Computed values

## SnPt2Sc2Sb [P-4m2]
r2SCAN results
volume: 21.5 Å³ per atom

## CoScCrO4 [Imma]
r2SCAN results
volume: 11.0 Å³ per atom

## Bi4SnTi3Cs [P6/mmm]
r²SCAN+rVV10 results
volume: 30.2 Å³ per atom

## AgMg5 [P-6m2]
r2SCAN results
volume: 21.1 Å³ per atom

## Hf4Si3As5 [P-42m]
r2SCAN results
volume: 17.8 Å³ per atom

## GaNi20Ge2B6N [I4mm], nonmagnetic calculation
r2SCAN results
volume: 9.7 Å³ per atom

## GaZnPS [Pca21]
HSEsol results
volume: 19.7 Å³ per atom

## LiMgFeCr2VO8 [C2/m]
r2SCAN results
volume: 10.3 Å³ per atom